Computed values

monoclinic (P21/c) HfO₂ with Y on 3.12% of cation sites and F on 1.56% of anion sites, stress-free, one quasi-random Hf31YO63F cell
functional: r2SCAN+rVV10
remark: not checked against measurements
average high-frequency dielectric constant ε_∞: 4.53

polar o-phase ZrO₂ with Ce replacing 12.5% of the cations plane by plane, in adjacent cation planes normal to its a axis, stress-free, Zr28Ce4O64 cell
functional: LDA
remark: not checked against measurements
average high-frequency dielectric constant ε_∞: 5.81